Computed values

Task: estimate the DFT-r2SCAN result for interstitial nitrogen in c-BN (in the q = -1 charge state) (remark: such values missed their lab check).
Answer: initial-state N 1s binding-energy shift from the perfect crystal (one atom 0.0 Å from the defect's centre) -3.58 eV, initial-state N 1s binding-energy shift from the perfect crystal (one atom 1.3 Å from the defect's centre) -3.57 eV, initial-state N 1s binding-energy shift from the perfect crystal (mean over 4 atoms 2.3 Å from the defect's centre) -0.98 eV and initial-state N 1s binding-energy shift from the perfect crystal (mean over 4 atoms 2.6 Å from the defect's centre) -0.55 eV

Q: What does DFT-r2SCAN give for interstitial nitrogen in beta-Si3N4 (in the q = -3 charge state) (remark: such values missed their lab check)?
A: The initial-state N 1s binding-energy shift from the perfect crystal (one atom 0.0 Å from the defect's centre) is -2.59 eV, the initial-state N 1s binding-energy shift from the perfect crystal (mean over 2 atoms 2.5 Å from the defect's centre) is -1.30 eV, the initial-state N 1s binding-energy shift from the perfect crystal (one atom 2.6 Å from the defect's centre) is -1.31 eV, the initial-state N 1s binding-energy shift from the perfect crystal (mean over 6 atoms 2.8 Å from the defect's centre) is -1.36 eV, the initial-state N 1s binding-energy shift from the perfect crystal (mean over 3 atoms 4.4 Å from the defect's centre) is -3.03 eV and the initial-state N 1s binding-energy shift from the perfect crystal (one atom 5.2 Å from the defect's centre) is -1.37 eV.

Q: What does DFT-r2SCAN give for nitrogen-site oxygen neighboring a gallium-site vacancy in Ga1 N1 (in the q = -2 charge state) (remark: such values missed their lab check)?
A: The initial-state N 1s binding-energy shift from the perfect crystal (mean over 3 atoms 2.7 Å from the defect's centre) is -2.21 eV, the initial-state N 1s binding-energy shift from the perfect crystal (mean over 2 atoms 3.7 Å from the defect's centre) is -0.49 eV and the initial-state N 1s binding-energy shift from the perfect crystal (mean over 2 atoms 3.9 Å from the defect's centre) is -0.53 eV.